Simulation summary

When MgInAlO4 (P4_122, No. 91) is calculated with r2SCAN meta-GGA, the pressure derivative of the band gap is 32.5 meV/GPa, the calculated hydrostatic deformation potential of the gap (dE_g/dlnV) is -5.92 eV, the calculated rate of change of the minimum vertical gap with the natural logarithm of volume is -5.72 eV and the B is 182 GPa.

We ran r2SCAN meta-GGA on SrSc2S4 (Pnma, No. 62) and found that its conduction-band density-of-states effective mass is 0.78 m₀, its N_c at 300 K is 1.7e+19 cm⁻³, its CB1–CB2 separation is 0.18 eV, its effective mass of holes is 0.81 m₀, its m_dh* is 1.2 m₀ and its hole effective density of states (Nv) at 300 K is 3.5e+19 cm⁻³.